We ran r2SCAN0 on As2Au3Cu3 in Fmmm (remark: doubtful: it includes the strain energy of another functional's geometry) and found that its enthalpy of mixing ΔH_mix from the Pm-3m end members Cu3As and Au3As is -6.608 meV per atom.